DFT results

BiSbSe2Te [Cm]
functional: rVV10
highest zone-center phonon frequency of the computed cell: 167.0 cm⁻¹
E_mix (ref. Sb2Se2Te and Bi2Se2Te, both R3m): 1.428 meV/atom

NiGa2S4 (nickel gallium sulfide) [C2/m], -4.5% strain along the [010] axis, no transverse cell relaxation
functional: r²SCAN+rVV10
highest zone-center phonon frequency of the computed cell: 461.9 cm⁻¹
maximum local spin moment: 1.382 μ_B
E_strain: 18.00 meV/atom
applied uniaxial stress (σ > 0 for tension): -6.874 GPa

BeSiBiSb [Cc]
functional: AM05
highest zone-center phonon frequency of the computed cell: 502.5 cm⁻¹

SrMgCdAs2O8 [R3]
functional: DFT-r2SCAN
highest zone-center phonon frequency of the computed cell: 916.9 cm⁻¹